DFT results

TaNbCSn in P3̄m1
functional: PBEsol
bulk modulus B0: 184 GPa

ZrCuGaAl in Pmmm
functional: PBEsol
bulk modulus B0: 123 GPa

MgSc₂Cu in P4/mmm
functional: MACE-MPA-0 (machine-learned potential)
bulk modulus B0: 56 GPa

MoW3C4 in Cm
functional: HSE06
bulk modulus B0: 209 GPa

scandium(III) sulfide (Sc₂S₃) in C2/m
functional: PET-OMAD-S (machine-learned potential)
bulk modulus B0: 58 GPa

TaNbVN₃ in Cm
functional: PBEsol
bulk modulus B0: 347 GPa

Al6As5Sb in P-4m2
functional: PET-OMAD-S (machine-learned potential)
bulk modulus B0: 63 GPa

Pd₆Ag₂B in Fm3̄m
functional: PBEsol
bulk modulus B0: 176 GPa